Simulation summary

When a hydrogen interstitial (Hᵢ) in ZnTe (zinc telluride) (F-43m) (net charge -1 e) is calculated with PBEsol, the d(H–Zn) to the closest Zn atom is 1.72 angstrom, the interatomic distance r_H–Zn (2nd nearest Zn) is 1.74 angstrom, the d(H–Zn) for the 3rd–4th nearest Zn atoms is 2.78 angstrom, the d(H–Te) to the closest Te atom is 3.09 angstrom, the interatomic distance r(H–Te) to the 2nd through 3rd closest Te atoms is 3.10 angstrom and the d(H–Te) for the 4th–5th nearest Te atoms is 3.13 angstrom.